DFT results

r2SCAN+rVV10 gives monoclinic Ba2 Be1 N2 O2 Si1 (C2/m) an energy of formation of -2.19 eV/atom.
r2SCAN+rVV10 predicts that tetragonal ordered Hg0.4Cd0.6Te0.2S0.8 (I-4m2) has a net moment of 0.00 μB/atom.
r2SCAN+D4 predicts that rhombohedral As1 Cl1 Ge2 Te3 (R-3m) has a density of 5.56 g/cm³ and an energy above competing phases of 81 meV/atom.
r2SCAN+rVV10 gives rhombohedral Be12 C5 Mg1 N2 (R-3m) a net moment of 0.00 μB/atom.
r2SCAN+rVV10 predicts that B3AsO6 (P213) has a volume of 16.8 Å³/atom.
the study of doping limits (r2SCAN, against HSE06's band edges) predicts that tetragonal Ba1 Cu1 F1 Se1 (P4/nmm) has a n-type doping limit below the conduction-band bottom of 1.82 eV.
a learned potential, on slabs that it relaxed and DFT didn't gives wurtzite InSb a mean surface energy of the equilibrium shape, from slabs that a learned potential relaxed and DFT didn't of 0.58 J/m², a share of the equilibrium shape on its main form of face, from slabs that a learned potential relaxed and DFT didn't of 41 %, a flatness of the equilibrium shape, from slabs that a learned potential relaxed and DFT didn't of 1, an elongation of the equilibrium shape, from slabs that a learned potential relaxed and DFT didn't of 1.3 and a sphericity of the equilibrium shape, from slabs that a learned potential relaxed and DFT didn't of 0.94.
r2SCAN+rVV10 predicts that tetragonal Pd29 Se4 (P-42m) (remark: the magnetic order is undecided) has a largest atomic moment of 0.46 μB, a magnetisation of 0.16 T, a size of the spin polarisation at Fermi level of 56 % and a lead of parallel spins over the best other order of 0.0 meV per magnetic atom.